Computed values

Formula & Space group & Case & Method & Mean atomic volume [A^3/atom] \\
\hline
rhombohedral Sc$_2$SiSe & R-3m & +1.5% uniaxial strain along [11-20] & DFT-r2SCAN & 21 \\
orthorhombic FeCo$_2$B & Pnma & +2.4% biaxial strain in the (010) plane & PET-OMat-S (machine-learned potential) & 10 \\